At the DFT-PBEsol level, Lu2Sc6SbAs7 in Imm2, no. 44 shows a theoretical band gap of 0.00 eV. At the DFT-HSE06 level, Rb4Ta3NbO12 in Im-3m, no. 229 shows a theoretical band gap of 3.20 eV.